First-principles data

Formula; Space group; Case; Functional; Remark; Result
HgZn3Se3Te; Pmm2; -; HSE06; -; "calculated density 6.059 g/cm³; average nearest-neighbour interatomic distance 2.532 angstrom; cell parameter a 4.189 angstrom; unit-cell edge length b 4.189 angstrom; unit-cell parameter c 11.89 angstrom; average Hg-site bond length (4 nearest neighbors) 2.660 angstrom"
CdS; R3m, No. 160; (0001) in-plane biaxial strain of +1.5%; LDA; -; "strain energy per atom 3.427 meV atom⁻¹; average in-plane stress (tensile positive) 1.501 GPa"
Al4AgMg; C2/m, No. 12; (001) in-plane biaxial strain of +0.8%; mBEEF; -; "average DOS within approximately ±0.2 eV of the Fermi level 0.345 states/eV per atom; strain energy per atom 0.753 meV atom⁻¹; average in-plane stress (tensile positive) 0.689 GPa"
V2TaSiC4; P3m1, No. 156; (10-10) in-plane biaxial strain of -1%; PBEsol; -; mean atomic volume 11 A^3/atom
In3Sc2Ca; P4/mmm, No. 123; -; PET-MAD-S 1.6 (machine-learned potential); without LO-TO splitting; highest Γ-point phonon frequency 208 1/cm
Cd7ZnS8; P3m1; -; DD-RSH-CAM; -; computed minimum direct band gap 2.773 eV
MgSnF6; Fm-3m; -; PBEsol; -; "Hill-averaged shear modulus G_H 38.27 GPa; modulus of elasticity (Hill average) 98.81 GPa; C11 193.4 GPa; C12 21.53 GPa; C44 20.71 GPa"
Sn2GeSTe2; P3m1; -; r2SCAN; -; computed minimum direct band gap 0.551 eV